{"formula": "adsorbate-free monoclinic ZrO2(001) surface", "case": "ordered monolayer of the alcohol C12H26O (R-OH → RO* + H*, R = dodecyl, H* on a surface anion), 3.73 molecules per nm², 1 per cell", "xc": "r2SCAN+rVV10 on rev-vdW-DF2 geometries", "remark": "not checked against measurements; the surface may rebuild to a lower form", "energy of reaction per attached molecule starting from the unfunctionalised substrate and the gas (negative if downhill) [eV]": -3.11}
{"formula": "clean Nb(110)", "case": "ordered monolayer of the phosphonic acid C4H11O3P (R-PO(OH)2 → RPO3H* + ½ H2, R = butyl), 4.34 molecules per nm², 1 per cell", "xc": "BEEF-vdW on rev-vdW-DF2 geometries", "remark": "not checked against measurements", "energy of reaction per attached molecule starting from the unfunctionalised substrate and the gas (negative if downhill) [eV]": -2.82, "work function Φ of the uncoated substrate [eV]": 4.68}
{"formula": "clean TiN(100) surface", "case": "ordered monolayer of the phosphonic acid C11H25O4P (R-PO(OH)2 → RPO3H* + ½ H2, R = 11-hydroxyundecyl), 3.74 molecules per nm², 1 per cell", "xc": "optB88-vdW on rev-vdW-DF2 geometries", "remark": "not checked against measurements", "energy of reaction per attached molecule starting from the unfunctionalised substrate and the gas (negative if downhill) [eV]": -4.58}
{"formula": "clean MgO(100) surface", "case": "ordered monolayer of the alcohol C8H18O (R-OH → RO* + H*, R = octyl, H* on a surface anion), 3.79 molecules per nm², 1 per cell", "xc": "BEEF-vdW on rev-vdW-DF2 geometries", "remark": "not checked against measurements; protons moved, so the layer isn't quite the equation's product", "energy of reaction per attached molecule starting from the unfunctionalised substrate and the gas (negative if downhill) [eV]": -0.96}
{"formula": "clean Rh(111)", "case": "ordered monolayer of the thiol C11H24OS (R-SH → RS* + ½ H2, R = 11-hydroxyundecyl), 4.6 molecules per nm², 2 per cell", "xc": "BEEF-vdW on rev-vdW-DF2 geometries", "remark": "not checked against measurements", "energy of reaction per attached molecule starting from the unfunctionalised substrate and the gas (negative if downhill) [eV]": -2.16, "work function Φ of the uncoated substrate [eV]": 5.36}
{"formula": "bare tetragonal W2N(001), of the β-Mo2N type", "case": "ordered monolayer of the thiol C12H26S (R-SH → RS* + ½ H2, R = dodecyl), 3.64 molecules per nm², 2 per cell", "xc": "rev-vdW-DF2", "remark": "not checked against measurements; the uncoated surface has a lower, rebuilt form", "energy of reaction per attached molecule starting from the unfunctionalised substrate and the gas (negative if downhill) [eV]": -3.19, "reaction energy per unit area relative to the uncoated surface and gas-phase molecules (negative = favorable) [eV/nm²]": -11.6}
{"formula": "clean Ir(111)", "case": "ordered monolayer of the thiol C10H5F17S (R-SH → RS* + ½ H2, R = 1H,1H,2H,2H-perfluorodecyl), 2.62 molecules per nm², 1 per cell", "xc": "r2SCAN+rVV10 on rev-vdW-DF2 geometries", "remark": "not checked against measurements; a thicker slab probably binds a little more strongly", "energy of reaction per attached molecule starting from the unfunctionalised substrate and the gas (negative if downhill) [eV]": -2.77}
{"formula": "bare WC(0001), ending in W", "case": "ordered monolayer of the carboxylic acid C5H10O2 (R-COOH → RCOO* + ½ H2, R = butyl), 4.55 molecules per nm², 1 per cell", "xc": "r2SCAN+rVV10 on rev-vdW-DF2 geometries", "remark": "not checked against measurements; a carboxylate has bent over, and binds through its carbon too", "energy of reaction per attached molecule starting from the unfunctionalised substrate and the gas (negative if downhill) [eV]": -2.32}